Simulation summary

Calculations on hexagonal Pt3B (#182) with r2SCAN yield an elastic constant (C11) of 286 GPa, an elastic constant (C12) of 240 GPa, an elastic constant (C13) of 229 GPa, an elastic constant (C33) of 273 GPa and an elastic constant (C44) of 54.9 GPa.